Q: What does r2SCAN-D4//ωB97X-D3(BJ) give for gaseous IrCp(NCMe) (name: (acetonitrile)(cyclopentadienyl)iridium) (remark: the singlet is spin-contaminated, so the true gap is probably about twice this)?
A: The S–T gap E_singlet − E_triplet (without ZPVE) is 0.22 eV.